formula; symmetry; functional; energy of formation [eV per atom]; measured
IrSiS; P21/c; HSE06; -0.70; -
K4LiAlO4; Pbca; r²SCAN; -1.96; -
ordered PbAs0.25P0.75; R-3; r2SCAN+rVV10; -0.04; -
CuFe4AlS8; F-43m; r²SCAN; -0.58; -
HgS; P63/mmc; r2SCAN+D4; -0.13; HgS (phase not stated): formation enthalpy -58.2 kJ/mol, or -0.302 eV/atom (298 K)
CsNi2CoO6; P-31m; r2SCAN+U+rVV10; -1.14; -
HgZnSi2As4; P2221; HSEsol; -0.17; -
Li2TaNbRh2In2; R3m; r²SCAN; -0.43; -
olivine-type Ca2SiSe4; -; HSEsol; -1.51; -
ZnGa3GeP5; C2221; r²SCAN; -0.43; -
Sr4Ge3O10; I4/mmm; r²SCAN; -2.54; -
TlCu3Se2; C2/m; r2SCAN+rVV10; -0.24; -